SeSi₂Zn [R3m], temperature: 300, grain: 20 | Boltzmann equation in PET-MAD, on a structure that the potential relaxed and DFT didn't | average lattice thermal conductivity at 300 K from the Boltzmann transport equation with a machine-learned potential 24.91 W/(m K) | phonon thermal conductivity in the direction of highest conductivity at 300 K from Boltzmann transport calculations with an ML potential 27.68 W/(m K) | Boltzmann-transport lattice thermal conductivity κl along the poorest-conducting direction at 300 K from a machine-learned force field 19.38 W/(m K) | lattice thermal conductivity anisotropy ratio κ_max/κ_min at 300 K (BTE, machine-learned potential) 1.43 | average isotopically pure lattice thermal conductivity at 300 K (BTE, machine-learning potential) 26.68 W/(m K) | phonon ⟨Γ/ω⟩ at 300 K (MLIP, BTE) 0.64 %
Fe₃MnO₁₆P₄ [Pc] | r²SCAN+U | elastic shear modulus 51 GPa | tensile modulus 119 GPa
As₄CdGe₂Zn [I4̄] | strained cells' stresses (r²SCAN) | longitudinal elastic modulus (AMSET input) 114 GPa
Ba₃Bi₃KO₁₂Sn [R3̄m] | r²SCAN+rVV10 | elastic shear modulus 75 GPa | tensile modulus 189 GPa
As₃S₄Si₃W₂ [P6̄] | r²SCAN+D4 | density 5.22 g/cm3
KLa2Sc2Ru2As2O5 [I4/mmm], (103) surface | r2SCAN | surface energy per unit area 1.24 J m⁻²
BiSb₂Sn [R3̄m] | r²SCAN+rVV10 | net spin moment 0.00 μB per atom
BaO₇PbV₂ [P2₁/c], gap: G0W0 | the Bethe-Salpeter equation (on r²SCAN's bands, from G0W0's gap) | computed E_opt (lowest bright exciton, QP gap from G0W0) 4.07 eV